Simulation summary

Crystal	Space group	Functional	Result	measured
Hg₃S₂O₆	P1̄	DFT-HSE06	calculated E_g^dir 2.01 eV; calculated band gap with SOC 2.04 eV	-
Cu2CdSiS4	I-42m	DFT-HSE06	calculated E_g^dir 2.30 eV; density 4.23 g/cm3; ΔE vs. competing phases -28 meV/atom	Cu2CdSiS4 (orthorhombic, Pmn21): band gap 2.45 eV, density 4.27 g/cm³ (X-ray density)
Ga₄GeSiTe₂	I4̄2m	DFT-HSE06	calculated E_g^dir 1.51 eV	-
HfAs2Se2	R-3m	DFT-HSE06	calculated E_g^dir 1.17 eV	-
a-type KCuF3	I4/mcm	DFT-HSE06	calculated E_g^dir 4.60 eV; density 3.83 g/cm3	-
AlBO₃	Cc	DFT-HSE06	calculated E_g^dir 7.62 eV	-
Ag₂NiGa₂Te₅	C2	DFT-HSE06	calculated E_g^dir 1.27 eV; density 5.82 g/cm3; ΔE vs. competing phases 38 meV/atom	-
LiCa₇Lu₂BiS₄F₁₆	I4mm	DFT-HSE06	calculated E_g^dir 1.06 eV	-
GaP	R3m	DFT-HSE06	calculated E_g^dir 2.46 eV; calculated band gap with SOC 2.14 eV	GaP (F-43m): band gap 2.26 eV (approximate); GaP (zincblende, F-43m): smallest direct gap 2.78 eV (300 K, at zone centre)
BaGa(BO3)F2	P63/m	DFT-HSE06	calculated E_g^dir 7.65 eV	-
Ag₂SiS₃	Imm2	DFT-HSE06	calculated E_g^dir 1.73 eV; calculated band gap with SOC 1.62 eV	-
CaPt2SnO6	P2/m	DFT-HSE06	calculated E_g^dir 1.17 eV; density 8.82 g/cm3; ΔE vs. competing phases 9 meV/atom	-